First-principles data

| crystal | symmetry | system | theory | remark | total magnetic moment per cell [μB] | largest single-site spin moment (m_max) [μB] |
|---|---|---|---|---|---|---|
| Nb2VO6 | P42/mnm | neutral O vacancy (site 1 of 2), 36-atom cell | HSEsol | not the ground state | 12 | 2.139 |